We ran r2SCAN on Ba2Cu3O6 (space group P4212) (remark: the magnetic order is undecided) and found that its net moment is 0.09 μB per atom.

When Cs2Ge2Si2O9 (space group P-3) is calculated with HSE06, the calculated band gap is 5.44 eV.

When Zr2PbB2 (space group P-6m2) is calculated with PBEsol, the mean surface energy of the equilibrium shape is 1.87 J/m², the share of the equilibrium shape on its main form of face is 42 %, the flatness of the equilibrium shape is 1.14, the elongation of the equilibrium shape is 1, the sphericity of the equilibrium shape is 0.95 and the formation energy of a 5 nm particle is -0.556 eV per atom.

When La3AlSe6 (space group Cmc21) is calculated with HSE06, the calculated least direct gap is 2.62 eV and the calculated band gap with spin-orbit coupling is 2.59 eV.